Computed values

r²SCANh gives C3A (Ca3Al2O6) (space group R-3c) a calculated least direct gap of 6.43 eV and a density of 3.72 g/cm³. When Ca3Al2O6 (Pa-3) is measured, the density is 3.03 g/cm³.

r²SCAN+U gives Ni2 O3 Zn1 (space group P-3m1) a formation energy of -1.35 eV per atom.

r²SCANh predicts that Li1 Lu1 Mo2 O8 (space group I-4) has a formation energy of -2.56 eV per atom.

r²SCAN+rVV10 gives Ni8 V1 (space group I4/mmm) a largest atomic moment of 0.50 μB, a magnetisation of 0.35 T and a size of the spin polarisation at Fermi level of 64 %.

HSE06 hybrid DFT gives Al1 La3 S7 Zn1 (space group P63) a volume of 23.2 Å³ per atom.

r2SCAN meta-GGA predicts that La1 Mn1 O6 Ru1 (space group P312) has a calculated least direct gap of 1.41 eV.

DFT (PBE) predicts that Ba1 Bi2 F8 (space group Imm2) has a volume of 15.2 Å³ per atom.

r2SCAN meta-GGA gives B12 Ce3 Si2 (space group Cmmm) a formation energy of -0.59 eV per atom.

r2SCAN meta-GGA predicts that PaUPt2 (space group F-43m) has a formation energy of -0.87 eV per atom.

r2SCAN meta-GGA gives N3 Nb1 Ti1 (space group Cmcm) a volume of 9.9 Å³ per atom.

r²SCAN+rVV10 gives Tl3TiOBr5 (space group P1) a magnetic moment of 0.00 μB per atom.

r²SCAN+D4 gives trifluorosilane (SiHF3) (space group Cmc21) a magnetic moment of 0.00 μB per atom.

HSE06 hybrid DFT predicts that As2 Ca1 Cu2 Mg1 (space group P-3m1) has a band gap by HSE06 of 0.39 eV.

r²SCAN+rVV10 gives F3 K1 O1 V1 (space group Pc) a largest atomic moment of 0.72 μB, a magnetisation of 0.00 T and a lead of parallel spins over the best other order of -4 meV per magnetic atom.

r²SCAN+rVV10 gives spinel Mn2CrO4 (space group Fd-3m) a density of 4.93 g/cm³, an energy above competing phases of 224 meV/atom and a cohesive energy of 5.19 eV/atom.

r2SCAN meta-GGA gives Be3 Si3 Ti4 (space group Pmmm) a magnetic moment of 0.00 μB per atom.

r²SCAN+rVV10 gives CmBO3 (space group Pna21) a formation energy of -3.18 eV per atom.

r2SCAN meta-GGA gives SrEuNb2O6 (space group Cmmm) a density of 6.64 g/cm³, an energy above competing phases of 19 meV/atom, a cohesive energy of 6.46 eV/atom and a states at Fermi level of 0.29 per eV per atom.

r2SCAN meta-GGA predicts that double perovskite Ba2MnMoO6 has a magnetisation μ0M in r2SCAN of 0.00 T.

r²SCAN+U predicts that FeF3 (space group P4332) has a formation energy of -2.55 eV per atom. When FeF3 (R-3c) is measured, the formation enthalpy is -1045 kJ/mol (298 K).

r²SCAN+rVV10 predicts that Tl4SnS3 (space group Cc) has a density of 7.81 g/cm³, an energy above competing phases of 15 meV/atom and a cohesive energy of 3.20 eV/atom. In experiments on Tl4SnS3 (P4/ncc), the density is 7.85 g/cm³ (directly measured density).

r²SCAN+U predicts that O6 Rh2 U1 (space group P-31m) has a calculated least direct gap of 0.61 eV.

r2SCAN meta-GGA gives Fe4 Gd1 Y1 (space group R-3m) a density of 7.79 g/cm³, an energy above competing phases of 34 meV/atom, a cohesive energy of 4.45 eV/atom and a states at Fermi level of 0.94 per eV per atom.

r2SCAN meta-GGA predicts that Au2 Ca5 Pt3 (space group P4/mmm) has a formation energy of -0.91 eV per atom.

DFT (PBE) gives Ba4 La1 Sb1 Se4 (space group P4/nmm) a density of 5.12 g/cm³, an energy above competing phases of 13 meV/atom, a cohesive energy of 4.40 eV/atom and a states at Fermi level of 0.01 per eV per atom.

r2SCAN meta-GGA predicts that Li2 Na2 O4 Pb1 (space group Cmcm) has a density of 4.65 g/cm³, an energy above competing phases of 92 meV/atom and a cohesive energy of 3.72 eV/atom.

DFT (PBE) gives Bi1 O6 Re2 (space group C2/c) a formation energy of -1.46 eV per atom.

r²SCAN+rVV10 gives calcium hydride bromide (CaHBr) (space group P4/nmm) a step in the vacuum level across a free layer of 0.00 eV.

r2SCAN meta-GGA predicts that Co1 Fe1 P3 Se1 (space group P-1) has a density of 5.77 g/cm³, an energy above competing phases of 50 meV/atom and a cohesive energy of 4.11 eV/atom.

r2SCAN meta-GGA gives Ag1 Te3 (space group P21/c) a density of 6.37 g/cm³, an energy above competing phases of 54 meV/atom, a cohesive energy of 2.40 eV/atom and a states at Fermi level of 0.05 per eV per atom.

G0W0 with the Bethe-Salpeter equation (from r²SCAN) predicts that La1 O2 Rb1 (space group R-3m) has a calculated optical gap by G0W0 and the Bethe-Salpeter equation of 4.86 eV, an energy of the lowest direct exciton by G0W0 and the Bethe-Salpeter equation of 4.86 eV and a calculated binding energy of the exciton that the optical gap counts of 0.57 eV.

r2SCAN meta-GGA predicts that Cu1 Hf1 Si2 (space group P4/nmm) has a shear modulus of 94 GPa and a Young's modulus of 231 GPa.